LAK + Landauer transport gives the Si impurity in a Σ3(110) twist boundary of BCC Mo (on Mo sites, solute coverage 4.75 atoms/nm²) (remark: the same calculation in r2SCAN missed its lab check on pure metals' clean boundaries; may not be converged) a specific resistance added to the clean boundary's of 0.326 fΩ m², a specific resistance of 1.12 fΩ m², a mean electron reflection probability of 55.4 % and a Landauer conductance per area of 0.4956 ×10¹⁵ S/m².